Computed values

When CH3CH2CH2(a) → CH3CHCH2(a) + H(a) on the Si-terminated (110) face of Mo5Si3 is calculated with r²SCAN+rVV10//rev-vdW-DF2 (remark: the same calculation in rev-vdW-DF2 missed its lab check), the Ea from the adsorbed reactant is 1.17 eV. We ran r²SCAN+rVV10 on one Kr atom in Y2Si2O7 (amorphous) (at one cell's bottleneck, in a ring of 2 Y, 5 Si and 7 O atoms, centred 1.41 Å from the nearest atom of the undisturbed glass, closest contact Kr to O 2.57 Å) (remark: a learned potential made the glass; bonds of the glass change; a lower path may be missing) and found that its hop length d over the migration barrier is 3.5 Å, its largest shift in position of a glass atom from before to after the hop is 1.4 Å, its single-jump Ea from the less stable side (coarser settings) is 0.88 eV and its energy barrier for that single jump from its lower-energy side at coarser settings is 1.29 eV.